formula	space group	system	theory	remark	result
NiPtGe2	P2_1/m, No. 11	(010) facet, 3.6 Å thick film	PBEsol+DMFT	-	maximum PM-phase persistent d-shell moment 0.086 Bohr magnetons; largest instantaneous d-shell magnetic moment 0.998 Bohr magnetons; quasiparticle mass enhancement 1/Z 1.139
PdPt5Ge2Si	Amm2, No. 38	(010) facet, 22.8 Å thick film	HSE12s	doubtful: it includes the strain energy of another functional's geometry	γ_surf 1.5 J/m²